Task: estimate the DFT (r2SCAN) result for SnPb3Si4C5Ge3 (Pm).
Answer: mean distance from Sn to its 2 nearest neighbours 2.172 Å and mean distance from Pb to its 2 nearest neighbours 2.325 Å